Compound	Space group	Method	Result
Na2TlBiBr6	No. 146	r²SCAN+rVV10	nearest neighbours (Bi–Br) 2.85 Å; nearest neighbours (Na–Br) 2.90 Å; nearest neighbours (Tl–Br) 3.21 Å
KIn(TeO3)2	No. 62	DFT (r2SCAN)	nearest neighbours (Te–O) 1.86 Å; nearest neighbours (In–O) 2.15 Å; nearest neighbours (K–O) 2.77 Å
CsSrVI6	C2	r²SCAN+U+rVV10	nearest neighbours (V–I) 2.79 Å; nearest neighbours (Sr–I) 3.25 Å; nearest neighbours (Cs–I) 3.74 Å
Ba3YIn4	P4/mmm	DFT (r2SCAN)	nearest neighbours (In–In) 3.21 Å; nearest neighbours (Y–In) 3.29 Å; nearest neighbours (Ba–In) 3.64 Å
FrK(ClO4)2	No. 166	DFT (r2SCAN)	nearest neighbours (Cl–O) 1.45 Å; nearest neighbours (K–O) 2.77 Å; nearest neighbours (Fr–O) 3.39 Å
Na3Y2TiTe6	C2/m	r²SCAN+rVV10	nearest neighbours (Ti–Te) 2.87 Å; nearest neighbours (Y–Te) 3.06 Å; nearest neighbours (Na–Te) 3.14 Å
BaCuInS3	No. 63	DFT (r2SCAN)	nearest neighbours (Cu–S) 2.34 Å; nearest neighbours (In–S) 2.67 Å; nearest neighbours (Ba–S) 3.13 Å
ThNpS3	Pnma	DFT (r2SCAN)	nearest neighbours (Np–S) 2.85 Å; nearest neighbours (Th–S) 2.85 Å
Bi2InO4Cl	No. 123	DFT (r2SCAN)	nearest neighbours (Bi–O) 2.21 Å; nearest neighbours (In–O) 2.32 Å; nearest neighbours (Bi–Cl) 3.37 Å
AgCuScF6	No. 15	r²SCAN+U	nearest neighbours (Cu–F) 1.93 Å; nearest neighbours (Sc–F) 1.97 Å; nearest neighbours (Ag–F) 2.36 Å
LiPdH	No. 123	DFT (r2SCAN)	nearest neighbours (Li–H) 1.96 Å; nearest neighbours (Pd–H) 1.96 Å
YIn2SnSe4	No. 10	r²SCAN+rVV10	nearest neighbours (Y–Se) 2.85 Å; nearest neighbours (In–Se) 2.97 Å; nearest neighbours (Sn–Se) 3.01 Å
Ta3Mo2	No. 139	DFT (r2SCAN)	nearest neighbours (Ta–Mo) 2.76 Å
FeSeO4	No. 31	r²SCAN+U	nearest neighbours (Se–O) 1.62 Å; nearest neighbours (Fe–O) 2.07 Å
Nb3W5	No. 229	DFT (r2SCAN)	nearest neighbours (Nb–W) 2.78 Å; nearest neighbours (W–W) 2.78 Å
Ba6IrIn2	No. 14	DFT (r2SCAN)	nearest neighbours (Ba–Ir) 3.00 Å; nearest neighbours (Ba–In) 3.59 Å
Sc3ZrRu	C2/m	DFT (r2SCAN)	nearest neighbours (Zr–Ru) 2.69 Å; nearest neighbours (Sc–Ru) 2.74 Å; nearest neighbours (Sc–Zr) 3.08 Å
Mg11In9Ga4	No. 65	DFT (r2SCAN)	nearest neighbours (Mg–Ga) 2.84 Å; nearest neighbours (In–Ga) 3.02 Å; nearest neighbours (Mg–In) 3.08 Å
Cs2RhBr2F4	No. 139	r²SCAN+rVV10	nearest neighbours (Rh–F) 1.92 Å; nearest neighbours (Rh–Br) 2.48 Å; nearest neighbours (Cs–F) 3.31 Å
SrMg30FeO32	No. 123	r²SCAN+U	nearest neighbours (Fe–O) 1.95 Å; nearest neighbours (Mg–O) 1.96 Å; nearest neighbours (Sr–O) 2.29 Å
Sc2TiAlC	No. 123	DFT (r2SCAN)	nearest neighbours (Ti–C) 2.12 Å; nearest neighbours (Sc–C) 2.23 Å; nearest neighbours (Sc–Al) 3.08 Å
Ba5MgGa2	I4/mcm	DFT (r2SCAN)	nearest neighbours (Ga–Ga) 2.54 Å; nearest neighbours (Ba–Ga) 3.53 Å; nearest neighbours (Ba–Mg) 3.87 Å
Cs2LiNiBr6	No. 164	r²SCAN+U+rVV10	nearest neighbours (Ni–Br) 2.52 Å; nearest neighbours (Li–Br) 2.67 Å; nearest neighbours (Cs–Br) 3.67 Å
Ca3Y	No. 129	DFT (r2SCAN)	nearest neighbours (Y–Y) 3.47 Å; nearest neighbours (Ca–Y) 3.77 Å; nearest neighbours (Ca–Ca) 3.88 Å